GGA-PBEsol gives Ba3Zr2TiO9 (space group P4/mmm) an effective mass of electrons of 0.69 m_0.